The (001) facet of calcium metagermanate perovskite (space group Pnma, #62) (10.5 Å thick layer) was studied in r²SCAN, where its ionization potential equals 6.4 eV. A sheet of AcPtI was studied in GAM, where its ionization potential equals 4.6 eV. Within r²SCAN, the (110) facet of SrCaHgAs2 (space group Cmc21, #36) (12.7 Å thick layer) is found to have an ionization potential of 3.2 eV. The (100) facet of Y3Sc2InN6 (space group C2/m, #12) (10.0 Å thick layer) was studied in HSE12, where its ionization potential equals 3.7 eV. Within r²SCAN, the (100) surface of Ca2CdAs2 (space group Cmc21) (8.6 Å film) is found to have an ionization potential of 4.2 eV. A two-dimensional crystal of WMoSSe3 (space group P21/m, #11) (thickness 1 layer) was studied in LDA (remark: doubtful), where its ionization potential equals 5.8 eV. The (010) facet of SnGe5 (space group P21/m, #11) (H-capped slab of thickness 4.1 Å) was studied in r²SCAN, where its ionization potential equals 5.0 eV. Within HSE, a (001) slab of calcium iridate (about 10 Å thick, with selenium in place of the outermost oxygen) (remark: doubtful) is found to have an ionization potential of 4.6 eV.